DFT results

| compound | case | functional | remark | decadic logarithm of the rate coefficient in s⁻¹ for reaction out of the adsorbed state at 250 °C |
|---|---|---|---|---|
| amorphous Si$_3$N$_4$ with 4.3 NH$_2$ and 4.3 NH per 100 Å² of surface | reaction N-H* + Ru(tmm)(CO)3 → N-Ru(CO)3(tmm·H)* (Ru(tmm)(CO)3 = tricarbonyl(trimethylenemethane)ruthenium) at a full inhibitor layer of benzotriazole (bound by benzotriazole + NH2* → C6H4N3* + NH3; 3.4 per nm²), less one molecule per cell,, 1.16 nm² periodic slab, gas held at 10 Pa | transition-state theory on optB88-vdW//r²SCAN+rVV10 | not checked against measurements; from a constrained structure, not a true saddle; its edge-sharing tetrahedra may be unusually reactive; one patch of a glass that a learned potential made; the slab has a lower form; the true top may be higher; with estimated vibrations | 0.9 |